Simulation summary

Mg₂CdZnS₄ (space group P3m1)
functional: DD-r2SCANH
calculated widest gap near the Fermi level: 3.686 eV
calculated gap between filled and empty levels: 3.686 eV

Cd₂SSe (space group P3m1)
functional: r²SCAN
calculated widest gap near the Fermi level: 1.162 eV
calculated gap between filled and empty levels: 1.162 eV

Li₂InGaSe₄ (space group I4̄), neutral Ga-on-Li antisite defect (site 1 of 2), 40-atom host supercell
functional: HSE
calculated widest gap near the Fermi level: 1.658 eV
calculated gap between filled and empty levels: 1.239 eV

Ru4Ge3Si3 (space group C2), neutral Si vacancy (8-fold site), 40-atom cell
functional: DD-r2SCANH
calculated widest gap near the Fermi level: 0.323 eV